Simulation summary

Crystal	Space group	Method	Lattice vibrational free energy at 50 K [meV/atom]	Lattice vibrational free energy at 100 K [meV/atom]	Lattice vibrational free energy at 200 K [meV/atom]	Lattice vibrational free energy at 298 K [meV/atom]	Lattice vibrational free energy at 600 K [meV/atom]	Lattice vibrational free energy at 1000 K [meV/atom]
La5GaSe8	I-4	r2SCAN+rVV10	20	14	-12	-50	-211	-484
alpha-CoI2	-	r2SCAN+U+rVV10	17	10	-20	-62	-234	-523
Cl9Cs3Lu2	No. 167	r2SCAN+rVV10	22	15	-13	-52	-217	-494
S2Si	No. 33	r2SCAN meta-GGA	56	54	42	22	-78	-267
Ge2SeTe	No. 26	r2SCAN+rVV10	19	13	-15	-54	-220	-499
L12 Pt3Sc	-	r2SCAN meta-GGA	27	22	1	-31	-174	-423
Cs3GdO6Sb2	No. 164	r2SCAN meta-GGA	43	38	19	-10	-139	-368
K2O7Si2Sn2	No. 164	r2SCAN meta-GGA	71	69	57	38	-56	-234
Bi2SiO5	Cmc21	r2SCAN meta-GGA	68	65	53	33	-64	-246
KPt2S3	R-3m	r2SCAN meta-GGA	38	33	15	-13	-141	-370
GaP3Sr3	No. 64	r2SCAN+rVV10	31	27	7	-23	-158	-397
AgInSe4Sn	No. 74	r2SCAN+rVV10	23	17	-9	-46	-202	-470
F10NbSb	No. 2	r2SCAN+rVV10	57	54	40	17	-90	-289
HfLa3Sb5	No. 193	r2SCAN+rVV10	19	12	-15	-54	-219	-497
FeO4RhZn	No. 74	r2SCAN+U	68	67	59	44	-37	-200
BaH2O14P4Si	No. 2	r2SCAN meta-GGA	117	116	109	97	33	-101
demicheleite-(Br) (BiSBr)	Pnma	r2SCAN+rVV10	24	17	-10	-49	-209	-482
BaGd2NiO5	No. 71	r2SCAN+U	50	47	34	11	-97	-297
Ba2OTe	Cmcm	r2SCAN+rVV10	23	16	-12	-51	-214	-490
CoMnO4	Pmc21	r2SCAN+U+rVV10	83	82	77	67	1	-139
Mg4Se5Zn	No. 160	r2SCAN+rVV10	34	30	11	-19	-151	-385
LaP5O14	P21/c	r2SCAN meta-GGA	99	98	89	75	2	-146
MnO6PtTe	No. 163	r2SCAN+U	72	71	63	48	-31	-192
CaCuO7P2	No. 14	r2SCAN meta-GGA	90	89	81	67	-7	-157